{"formula": "Mo(C6H6)2 adsorbed on the Mo(321) surface", "xc": "detailed balance with unit sticking on r²SCAN+rVV10//rev-vdW-DF2", "remark": "the same calculation in rev-vdW-DF2 missed its lab check on binding energies; an adsorbate's ring lies on the surface, and has nearly left its metal", "log10 of the desorption rate constant in s⁻¹ (200 °C)": -46.6, "log10 of the desorption rate constant in s⁻¹ (300 °C)": -35.5, "log10 of the desorption rate constant in s⁻¹ (400 °C)": -27.7}
{"formula": "SiI2(CH3)2 + HI → SiI3CH3 + CH4 (gas-phase protonolysis)", "xc": "PW6B95-D3(BJ)//ωB97X-D3(BJ)", "remark": "the same calculation in ωB97M-V missed its lab check on activation energies", "activation enthalpy at 298 K (from separated reactants, singlet path) [kJ/mol]": 174.9}
{"formula": "hexagonal hafnium (Hf)", "sg": "P63/mmc, No. 194", "case": "Ag on a lattice site", "xc": "PBEsol on r²SCAN geometries", "remark": "not checked against measurements", "solution energy (against bulk Ag) [eV]": 0.24}
{"formula": "Al-site-doped AlP (F-43m) with 3.8×10²⁰ Sn atoms per cm³ (1.56% of that sublattice)", "case": "neutral dopants in a periodic supercell, undoped r2SCAN lattice parameters, without SOC", "xc": "HSE06 on r²SCAN geometries", "remark": "not checked against measurements", "number of free electrons per dopant": 1, "calculated band gap of the undoped host [eV]": 2.286}
{"formula": "beta-silicon nitride", "case": "Si-C pair (Si_N–C_N), ground-state structure at each charge state q", "xc": "r2SCAN", "remark": "not checked against measurements", "lowest principal value of the elastic dipole (positive if it expands the crystal) (charge 0) [eV]": 8.0, "middle principal value of the elastic dipole (positive if it expands the crystal) (charge 0) [eV]": 38.8, "highest principal value of the elastic dipole (positive if it expands the crystal) (charge 0) [eV]": 38.8}
{"formula": "orthorhombic Hf0.5Zr0.5O2 between W(001) electrodes with 6.0 more O per nm²", "case": "W atom (bonded to 2 O at 2.08 to 2.09 Å and 7 W at 2.66 to 3.47 Å; 2.8 Å from the defect's centre; in the electrode's outer plane that the polarization points towards) at F on O's site (2.4 Å into the orthorhombic Hf0.5Zr0.5O2 from the electrode's outer plane that the polarization points towards) in a stack", "xc": "r²SCAN ΔSCF", "remark": "atoms' shifts narrowly missed their lab check; one small model of the interface; the stack has a lower, rebuilt form", "core-level W 4f binding-energy shift (relative to the same atom without the defect) [eV]": -0.12}
{"formula": "manganese at the coherent Ir(111)//Ru(0001) interphase boundary", "case": "most stable site, solute coverage 1 per 0.77 nm², surface-cell ratio 1:1, rotation angle 0°, Ru strain 0.5% and 0.5%", "xc": "r2SCAN", "remark": "an idealized interface, with no sites tried inside the Ru", "shortest Mn-Ir distance from the solute [Å]": 2.70, "Bader charge of the Mn solute [e]": 1.00, "Hirshfeld magnetic moment of the Mn solute [μB]": 3.44, "Voronoi volume of the Mn solute [Å³]": 14.2}
{"formula": "cubic zirconium nitride (ZrN)", "sg": "Fm-3m, No. 225", "case": "under uniaxial compression along [100], all other stress components relaxed", "xc": "r2SCAN", "volume change (at 12% compressive strain) [%]": -7.1}
{"formula": "cubic ruthenium (Ru)", "sg": "Fm-3m, No. 225", "case": "Cd solute atom at an Ru lattice site, coherent TB on (111),", "xc": "r2SCAN", "remark": "not checked against measurements; the reference site may not be converged", "segregation energy (on the site nearest the fault plane, negative if bound) [eV]": 0.397, "segregation energy (on the lowest site near the fault, negative if bound) [eV]": -0.093}
{"formula": "Be/Sn co-doped rocksalt AlN with 4.17% Be and 4.17% Sn on the cation sites", "case": "fully relaxed, single Al44Be2Sn2N48 SQS", "xc": "r2SCAN", "remark": "not checked against measurements", "lattice constant a [Å]": 4.066}
{"formula": "4H-silicon carbide", "case": "Si-Mg pair (Si_C–Mg_Si), on the quasi-cubic site of C and the quasi-cubic site of Si, net spin 0 μB at charge 0 and 1 μB at charge -1", "xc": "HSE06", "mass-weighted displacement ΔQ between the charge states (0/-1) [amu^½ Å]": 1.18, "largest displacement of an atom between the charge states (0/-1) [Å]": 0.15}
{"formula": "rutile tin dioxide", "sg": "P42/mnm, No. 136", "case": "Sn-vacancy-assisted migration of Sn-site Ta, path: the lowest for long-range travel along one line, charge -3", "xc": "r2SCAN", "remark": "not checked against measurements", "migration barrier at a hydrostatic volume change of -1.5% [eV]": 3.793, "migration barrier at a hydrostatic volume change of +1.5% [eV]": 3.760, "migration barrier at -2% biaxial strain in the (001) plane [eV]": 3.769, "migration barrier at +2% biaxial strain in the (001) plane [eV]": 3.602, "migration barrier at -1% strain under uniaxial stress along [100] in the most favourable orientation [eV]": 3.692, "migration barrier at +1% strain under uniaxial stress along [100] in the most favourable orientation [eV]": 3.682}
{"formula": "tetragonal ordered Mg0.5Zn0.5Se", "sg": "P-4m2, No. 115", "case": "N interstitial defect, chemically ordered alloy", "xc": "DD-RSH-CAM", "remark": "a lower state may be missing; a charge may not be stable; this method missed its lab check", "transition level above valence band (+2/+1) [eV]": 0.01, "transition level below conduction band (+2/+1) [eV]": 3.74}
{"formula": "aqueous [V(C2H6O7P2)(H2O)4]⁺ ion", "case": "octahedral, triplet, ligand bound by 2 phosphoryl O, protonated at alcohol O and phosphoryl O ×2; ligand, in any protonation state: 1-hydroxyethane-1,1-diphosphonate", "xc": "ωB97M-V/SMD//B3LYP-D4 with 12 explicit outer waters", "total intrinsic atomic orbital charge on the outer waters [e]": 0.44}
{"formula": "Si–C bond scission in Si(CH3)(OH)2-CH3, a molecular model of low-k organosilicate glass, via acidic hydrolysis with H3O⁺ in water", "case": "3 additional explicit water molecules, 1 M etchant, direct pathway without an adduct, not the lowest path found", "xc": "ωB97M-V/SMD//B3LYP-D4", "remark": "this method missed its lab check; probably too high, as the hydronium must stay beside the bond", "Gibbs energy barrier at 25 °C (largest rise from the reactants or any minimum reached first) [kJ/mol]": 174.5}
{"formula": "amorphous In-Ga mixed oxide with a molar In-to-Ga ratio of 1:5", "case": "O atom (bonded to 1 In and 2 Ga; 3.05 Å from the defect) at an O vacancy (charge +2; the missing O was bonded to 1 In and 2 Ga; nearest metals Ga at 2.1 Å, Ga at 2.3 Å, In at 2.4 Å, Ga at 3.1 Å and Ga at 3.2 Å)", "xc": "HSE06 on r²SCAN geometries", "remark": "such values missed their lab check; a learned potential made the glass; includes a lasting rearrangement of the glass", "quadrupole coupling C_Q of ¹⁷O [MHz]": 5.27}